We ran r2SCAN+U on Mn<sub>2</sub>F<sub>5</sub> (P-1) (temperature: 300) and found that its four-phonon contribution to the total scattering rate of heat-carrying phonons at room temperature (BTE, r2SCAN+U) is 25 % and its phonon mean free path at 50% cumulative lattice thermal conductivity at room temperature (BTE, r2SCAN+U) is 2.6 nm. When PbCdMg (P4mm) is calculated with r²SCAN, the total magnetic moment per atom is 0.00 Bohr magnetons per atom. When Ru<sub>4</sub>CsP<sub>2</sub> (Cmmm) is calculated with PBE, the D<sub>calc</sub> is 7.09 g cm⁻³, the ΔE vs. competing phases is 177 meV/atom, the cohesive energy per atom is 5.24 eV per atom and the DOS(E<sub>F</sub>) is 0.56 per eV per atom. When AuCs<sub>7</sub>C<sub>58</sub> (P2/m) is calculated with r²SCAN, the mean atomic volume is 14.4 Å3/atom. We ran DD-r2SCANH on KCl<sub>3</sub> (potassium trichloride) (C2/m) and found that its DD-r²SCANH E<sub>g</sub>(min. direct) − E<sub>g</sub>(fundamental) is 0.04 eV. When 2H-copper aluminum dioxide is calculated with HSE06, the calculated direct band gap is 3.93 eV. When Na3CrO3F3 (P1) (no spin) is calculated with r2SCAN+rVV10, the formation energy is -2.38 eV per atom. We ran r²SCAN on Pb<sub>3</sub>Hg<sub>3</sub>Ba (R3m) and found that its hyperbolic bandwidth is 0.00 eV, its CIELAB chroma is 3, its lightness in CIE L*a*b* colour space is 86, its CIELAB a* is 0.00, its b* value is 3 and its lowest of the three principal plasma energies is 2.60 eV. We ran HSE06 with spin-orbit coupling on Li3Ir (Fm-3m) and found that its energy gap E<sub>g</sub> from HSE06 with spin-orbit interaction is 0.12 eV and its topological bandgap E<sub>g</sub>,topo (HSE06) is 0.12 eV. When LaScGeH (I4/mmm) is calculated with r²SCAN, the formation energy is -0.85 eV per atom. We ran r2SCAN+rVV10 on Cs4(N3)(OCN)3 (Pm) and found that its mean atomic volume is 20.6 Å3/atom. We ran r2SCAN, for the best-conducting or the mean polarisation on In<sub>7</sub>Ir<sub>2</sub>Ca (I4/mmm) and found that its lowest plasmon energy (best-conducting or mean polarization) is 12.60 eV. When Rb<sub>2</sub>Cr<sub>2</sub>O<sub>7</sub> (rubidium bichromate) (C2/c) is calculated with HSE06, the calculated direct band gap is 4.32 eV. We ran r²SCAN on In<sub>2</sub>RhLa (Cmcm) and found that its total magnetic moment per atom is 0.00 Bohr magnetons per atom. We ran r²SCAN on ReOsRbO<sub>8</sub> (I-4) (remark: without LO-TO splitting) and found that its highest optical phonon frequency at Γ is 1023 cm^-1. We ran HSE06 on PbFCl-type barium chlorofluoride and found that its calculated E<sub>gap</sub> is 6.81 eV. When TaTi<sub>2</sub>N<sub>3</sub> (Immm) is calculated with PBEsol, at 300 K with vibrations, the PBEsol volume at room temperature including vibrational effects is 9.82 Å3/atom. When PaSe (Fm-3m) (no spin) is calculated with r²SCAN, the formation energy is -1.30 eV per atom. We ran r2SCAN+D4 on CuSiSe<sub>2</sub>Br (Pmn2<sub>1</sub>) and found that its formation energy is -0.49 eV per atom. We ran PBEsol on Na<sub>2</sub>CaC<sub>2</sub>O<sub>6</sub> (P1) and found that its static dielectric constant is 8.9. When Th3P4-type Th<sub>3</sub>As<sub>4</sub> (temperature: 600, bands: hse06, carriers: holes, doping: 19) is calculated with perturbation theory (r2SCAN), the clamped-ion permittivity ε<sub>∞</sub> used for AMSET transport calculations is 19.9. We ran PBEsol on Li3CoNi3Al7 (R3m) and found that its total magnetic moment per atom is 0.00 Bohr magnetons per atom. When Sn<sub>7</sub>Rh<sub>4</sub> (I4mm) is calculated with r²SCAN, the total magnetic moment per atom is 0.00 Bohr magnetons per atom. When AlSCl (Pnma) is calculated with r2SCAN+rVV10, the formation energy is -1.50 eV per atom. When TaSeS (R3m) is calculated with r²SCAN, the mean atomic volume is 21.9 Å3/atom. When RbSbBF<sub>7</sub> (P2<sub>1</sub>3) (gap: HSE06, wavelength: 193, thickness: 500) is calculated with r2SCAN with independent particles and HSE06's gap, where absorption reaches 1 per μm (remark: by direct transitions alone, 0.06 eV above the indirect gap), the threshold energy hν for an absorption coefficient of 1 per micron is 7.55 eV. When GaRuTcW (F-43m) is calculated with phonons alone in PBEsol, at 300 K, the electronic mean free path ℓ at room temperature is 12.5 nm. We ran r2SCAN+rVV10 on Tl<sub>5</sub>Rb<sub>3</sub> (C2/c) and found that its maximum plasma frequency is 2.76 eV and its plasma frequency anisotropy ω<sub>p</sub>,max/ω<sub>p</sub>,mid is 2.5. When Li2MgPtO3 (Pmmn) is calculated with a learned potential, on a structure that the potential relaxed and DFT didn't, the equilibrium volume V<sub>0</sub> from ML force field relaxation only (no DFT relaxation) is 10.16 Å3/atom, the ΔE<sub>f</sub> with both energy and relaxation from an ML potential instead of DFT is -1.911 eV per atom and the ML-potential decomposition energy (negative if stable, structure relaxed by the potential and not by DFT) is 89 meV/atom. We ran r2SCAN+rVV10 on SnLaNaI<sub>3</sub>Br<sub>3</sub> (P3) and found that its mean atomic volume is 37.9 Å3/atom. We ran HSE06, on the structure from r2SCAN on NaGaSe<sub>2</sub>O<sub>6</sub> (Pnma) and found that its optical dielectric constant ε<sub>∞</sub> calculated with HSE06 is 3.21. When KZnSb (P4/nmm) (temperature: 300) is calculated with PET-OMat, anharmonic (SCPH), static frequency at 300 K, on a structure that the potential relaxed and DFT didn't, the static frequency of the lowest Γ-point optical phonon at room temperature from SCPH with a machine-learned potential is 47 cm^-1.